Computed values

r2SCAN+SOC run on Tl2CdGeTe4 (space group #121), p-type conduction (remark: The undoped crystal's own electrons and holes change the coefficient by 10 μV/K or more up to 10¹⁹ per cm³ at 600 K and up to 10¹⁹ at 900 K, and the second set's often at heavier doping and lower temperature too. Those values, of which some even have their sign reversed, hang on the gap, and on giving electrons and holes the same relaxation time. r2SCAN usually makes a gap too narrow. HSE06 gives these bands a gap of 0.59 eV) finished: max. power factor/τ (Seebeck magnitude ≥ 100 μV/K, T = 300 K) = 3.8 ×10¹⁰ W/(m K² s), max. power factor/τ (Seebeck magnitude ≥ 100 μV/K, T = 600 K) = 9.0 ×10¹⁰ W/(m K² s), max. power factor/τ (Seebeck magnitude ≥ 100 μV/K, T = 900 K) = 18 ×10¹⁰ W/(m K² s)
r2SCAN+SOC run on AgCd2AlO4 (space group #121) (remark: The undoped crystal's own electrons and holes change the coefficient by 10 μV/K or more up to 10¹⁸ per cm³ at 300 K, up to 10²⁰ at 600 K and up to 10²⁰ at 900 K, and the second set's often at heavier doping and lower temperature too. Those values, of which some even have their sign reversed, hang on the gap, and on giving electrons and holes the same relaxation time. r2SCAN usually makes a gap too narrow. HSE06 gives these bands a gap of 1.34 eV) finished: Seebeck coefficient along a at zero doping and T = 300 K = -259 μV/K, Seebeck coefficient along a at zero doping and T = 600 K = -126 μV/K, Seebeck coefficient along a at zero doping and T = 900 K = -99 μV/K, intrinsic c-axis thermopower at room temperature = -406 μV/K, intrinsic c-axis thermopower at 600 K = -222 μV/K, intrinsic c-axis thermopower at 900 K = -175 μV/K
DFT-r2SCAN run on K2Mg(H2P2O7)2·2H2O (space group #2) finished: high-frequency relative permittivity = 2.24, phonon contribution to the static permittivity = 3.26, RI = 1.50, linear birefringence = 0.043, below-bandgap Fresnel reflectance = 0.039, electronic polarisability = 24.9 Å³ per formula unit
HSE06+SOC run on Zn4OS3 (space group #215), n-type conduction finished: max. power factor/τ (Seebeck magnitude ≥ 100 μV/K, T = 900 K) = 9.7 ×10¹⁰ W/(m K² s)